Calculated properties

crystal & case & theory & remark & log10 of the uptake rate on W(110) over that on SiO2 (150 °C) \\
\hline
clean W(110) vs. amorphous SiO$_{2}$ with 4.1 OH/nm² & initial uptake of tricarbonyl(trimethylenemethane)ruthenium after the inhibitor (dimethylamino)trimethylsilane (100 Pa; a layer with a one-molecule gap in each cell wherever it stays), precursor partial pressure 10 Pa & transition-state theory on r²SCAN+rVV10 (no better than guessing on published processes) & this method missed its lab check on sticking probabilities; first steps on ideal surfaces, not a film's selectivity; one patch of a glass that a learned potential made; the reference surface relaxed to a lower form; the slab has a lower form; this approach missed its lab check on selectivity; uptake on SiO2 is rough; uptake on W(110) may be too high & 18.1 \\